{"compound": "CoAl3", "space_group": "P4/mmm, no. 123", "system": "(001) in-plane biaxial strain of +1.6%", "method": "MEAM (force field)", "remark": "without LO-TO splitting", "highest phonon wavenumber at q = 0 (without LO–TO splitting) [cm^-1]": 341}
{"compound": "ordered CdSe0.5Te0.5", "space_group": "P3m1, no. 156", "system": "(0001) in-plane biaxial strain of -3%", "method": "PBE+D2", "remark": "doubtful: the gap is so narrow that the bands may be crossed or inverted", "computed minimum direct energy gap [eV]": 0.094}
{"compound": "CoAg", "space_group": "Fdd2", "method": "GGA-PBEsol", "computed band-gap energy [eV]": 0.00}
{"compound": "Pt2GeSi", "space_group": "P21/m", "method": "PET-OMat-S (machine-learned potential)", "ΔEf [eV/atom]": -0.57}
{"compound": "beta-cristobalite SiO2", "space_group": "I-42d", "system": "at 2.5 GPa", "method": "HSE06@PBE", "computed band-gap energy [eV]": 7.89, "experimental value": "SiO2 (amorphous, fused silica) at ambient pressure: band gap 9.0 eV (298 K)"}
{"compound": "tetragonal perovskite PbTiO3", "system": "under 8 GPa pressure", "method": "GGA-PBE", "remark": "doubtful", "static relative permittivity": 240.5, "experimental value": "PbTiO3 (tetragonal perovskite, P4mm) at ambient pressure: static permittivity 200 (298 K)"}
{"compound": "Sb2Ga3As5", "space_group": "Cm, no. 8", "method": "MACE-MPA-0 (machine-learned potential)", "remark": "doubtful: the cells may differ in a second way, such as a distortion that only some of them made, so their differences needn't come from the stated change", "average volume per atom [Å3/atom]": 26.7}
{"compound": "VGa2", "space_group": "P6_222, no. 180", "method": "MACE-MPA-0 (machine-learned potential)", "second-order elastic constant C44 [GPa]": 24.03, "Poisson's ratio (Hill)": 0.343, "polycrystalline longitudinal sound velocity [km s⁻¹]": 5.083, "shear sound speed (polycrystalline) [km s⁻¹]": 2.487, "θD^el [K]": 336.9}
{"compound": "Cd2PI", "system": "2D sheet, lattice fixed to that of Cd2AsI", "method": "rSCAN", "computed band-gap energy [eV]": 0.87}
{"compound": "Zn4C3", "space_group": "R-3m, no. 166", "method": "PET-OMAD-S (machine-learned potential)", "lowest optical phonon frequency at Γ (imaginary shown as negative) [cm^-1]": 51.60}
{"compound": "WS2", "space_group": "Pnma, no. 62", "method": "MACE-MPA-0 (machine-learned potential)", "E − E(P42/mnm) [meV atom⁻¹]": 29.70}
{"compound": "Ru4Ge3Si", "space_group": "R3", "system": "-1.5% biaxial strain in the (0001) plane", "method": "r²SCAN", "computed minimum direct energy gap [eV]": 0.295}
{"compound": "Bi2Te3", "system": "2D sheet", "method": "GGA-PBEsol", "computed minimum direct energy gap [eV]": 1.223}
{"compound": "TaMo3CN", "space_group": "Cm", "system": "+0.75% biaxial strain in the (001) plane", "method": "GGA-PBEsol", "average DOS within approximately ±0.2 eV of the Fermi level [states/eV per atom]": 0.560, "strain energy Es [meV atom⁻¹]": 1.878, "half-trace of the in-plane stress tensor (compression negative) [GPa]": 3.259}
{"compound": "PbHg2I6", "space_group": "R3m, no. 160", "method": "PBE+D3(BJ)", "harmonic mean of the directional hole effective masses [m_0]": 0.868}
{"compound": "NbVN2", "space_group": "Pmm2, no. 25", "method": "PET-OMat-S (machine-learned potential)", "average volume per atom [Å3/atom]": 9.9}